First-principles data

MoSi2-type PdTi$_2$ (I4/mmm), $\mathrm{Re_{Ti}}$, 1 of 18 replaced by HSE06 -> density of states N(E) averaged over approximately E$_F$ ± 0.4 eV 0.516 states/eV per atom
C15 Co$_2$La (Fd-3m) by PBEsol -> density of states N(E) averaged over approximately E$_F$ ± 0.4 eV 1.488 states/eV per atom, ω$_{max}$(Γ) of the simulation cell 222.3 cm^-1, maximum spin magnetic moment on a single atom 0.179 μB
ZrHfCS (P-6m2) by r2SCAN -> density of states N(E) averaged over approximately E$_F$ ± 0.4 eV 0.211 states/eV per atom
W$_2$Nb$_2$S$_5$Se$_3$ (Pm) by HSE06+D3(BJ) -> density of states N(E) averaged over approximately E$_F$ ± 0.4 eV 0.338 states/eV per atom
AlNiCoFe (F-43m), $\mathrm{Va_{Co}}$[0], 32-atom host supercell by r2SCAN -> density of states N(E) averaged over approximately E$_F$ ± 0.4 eV 0.570 states/eV per atom, degree of spin polarisation around E$_F$ -51.98 %, maximum spin magnetic moment on a single atom 3.209 μB
Hf$_4$SbAs (Cmcm) by PBEsol -> density of states N(E) averaged over approximately E$_F$ ± 0.4 eV 0.586 states/eV per atom, ΔH$_{mix}$ relative to Hf$_2$As (I4/mmm) and Hf$_2$Sb (I4/mmm) 33.76 meV per atom
AlTl$_8$ (C2/m) by SOGGA -> density of states N(E) averaged over approximately E$_F$ ± 0.4 eV 0.441 states/eV per atom
InPtBa$_2$O$_6$ (Fm-3m) by HSE06 -> density of states N(E) averaged over approximately E$_F$ ± 0.4 eV 0.528 states/eV per atom
Sc$_6$Sb$_3$AsSe$_2$ (C2/m) by PBEsol -> density of states N(E) averaged over approximately E$_F$ ± 0.4 eV 0.384 states/eV per atom
CuNiSc (I4mm), $\mathrm{Mn_{Cu}}$, 1 of 9 replaced by PBEsol -> density of states N(E) averaged over approximately E$_F$ ± 0.4 eV 0.694 states/eV per atom, degree of spin polarisation around E$_F$ -4.54 %, total magnetization of the cell 4.383 μB, maximum spin magnetic moment on a single atom 3.486 μB
Ta2Mo4BC3 (Amm2) by TM -> density of states N(E) averaged over approximately E$_F$ ± 0.4 eV 0.538 states/eV per atom
Zn$_7$Nb$_6$ (R-3m), $\mathrm{W_{Nb}}$ (15-fold site), 1 of 24 replaced by PBEsol -> density of states N(E) averaged over approximately E$_F$ ± 0.4 eV 0.654 states/eV per atom
Cu$_6$La$_2$P$_3$ (P31m), $\mathrm{La_{i}}$[0], 33-atom host supercell by HSE12 -> density of states N(E) averaged over approximately E$_F$ ± 0.4 eV 0.256 states/eV per atom
Sc$_5$AsSe$_5$ (C2/m) by r2SCAN -> density of states N(E) averaged over approximately E$_F$ ± 0.4 eV 0.335 states/eV per atom
Mn$_3$Ti (P3m1), $\mathrm{Mn_{Ti}}$[0] (next to 12 Mn and 4 Ti), 36-atom host supercell by PBEsol -> density of states N(E) averaged over approximately E$_F$ ± 0.4 eV 1.307 states/eV per atom, degree of spin polarisation around E$_F$ -1.55 %, total magnetization of the cell 10.95 μB, maximum spin magnetic moment on a single atom 2.733 μB
RhBa$_2$ (P-3m1) by HSEsol -> density of states N(E) averaged over approximately E$_F$ ± 0.4 eV 0.542 states/eV per atom